First-principles data

Formula; Case; Method; Remark; Core-level Zr 3d5/2 binding-energy shift (relative to the substrate's own line) [eV]; Initial-state part of the Zr 3d5/2 shift (relative to the substrate's own line) [eV]; Final-state (screening) part of the Zr 3d5/2 shift (relative to the substrate's own line) [eV]
clean monoclinic ZrO₂(1̄11) surface; "surface Zr atom (bonded to 6 O, and to O of the adsorbate; 1.2 Å below the adsorbate-free surface's top heavy atom) beside reacted H2O (split into OH (on Zr) and H (on O)), coverage 0.75 per nm²"; r2SCAN ΔSCF on r2SCAN+rVV10 geometries; "its lab check passed, but had no case like this; other products may be lower; less sure for a transition metal in a compound"; -0.16; -0.33; 0.17